Computed values

- F⁻ coordination to aqueous [NiF3(H2O)3]⁻ that releases H2O and forms [NiF4(H2O)2]²⁻: LC-ωPBE-D3(BJ)/SMD//B3LYP-D4 with no outer waters (remark: the same calculation in ωB97M-V/SMD missed its lab check; the method's mean absolute error on like measurements is 8.8 log units; a species may have a lower form) decadic logarithm of the complexation constant at 25 °C 5.5